First-principles data

## hydroxylated (101) surface of α-cristobalite SiO₂ with 4.9 single silanol groups nm⁻², etch step (*NH)2(*O)SiF + HF(g) → (*NH)(*O)SiF2···*NH2 (HF adding across the Si-N back bond; NH in place of two of the site's O neighbours), 1.63 nm² supercell
RPBE//r2SCAN+rVV10 results
remark: r2SCAN+rVV10 missed its lab check on barriers; a lower path may exist
E_a from the adsorbed state: 0.85 eV
relative energy of the transition state, with the separated reactants as zero: 0.62 eV
barrier height for the reverse reaction: 0.61 eV

## otherwise H-covered Si(110), reaction Ge2H6(g) → Ge2H5* + H* (dissociative adsorption) at two bonded surface atoms (bare Si and bare Si), 1.25 nm² cell
HSE06-D3(BJ)//r2SCAN+rVV10 with a ωB97M-V cluster correction results
remark: r2SCAN+rVV10 missed its lab check on barriers
E_a from the adsorbed state: 0.68 eV
ΔE‡ measured from the infinitely separated reactants: 0.08 eV
ΔE‡_overall, largest rise from any state to a subsequent one: 0.68 eV